Computed values

r2SCAN meta-GGA run on rhombohedral CuPt2Si4 [R-3m] finished: average Bader volume of Pt = 22.6 Å³, average Bader volume of Cu = 12.7 Å³, average Bader volume of Si = 12.7 Å³
r2SCAN meta-GGA run on tetragonal Pt2RuV [P4/mmm] finished: unscreened plasma frequency = 5.84 eV, √⟨v_F²⟩ = 5.20 ×10⁵ m/s, bulk resistivity × electron mean free path = 7.89 ×10⁻¹⁶ Ω m², smallest principal plasma frequency = 5.77 eV, Drude plasma energy (maximum over directions) = 5.98 eV, ρ_0λ along the best axis = 7.48 ×10⁻¹⁶ Ω m²
r2SCAN+rVV10 run on monoclinic Hg2SBrCl [C2/m] finished: m_e*[010] = 0.22 m_0, conduction-band effective mass 11° off the bc-plane normal = 0.30 m_0, electron mass 11° off the c-axis = 0.49 m_0
r2SCAN meta-GGA run on rhombohedral Co3VHf2 [R-3m] finished: Hf 5d contribution to N(E_F) in states per eV per Hf atom = 0.70, V 3d contribution to N(E_F) in states per eV per V atom = 0.93, Co 3d contribution to N(E_F) in states per eV per Co atom = 0.71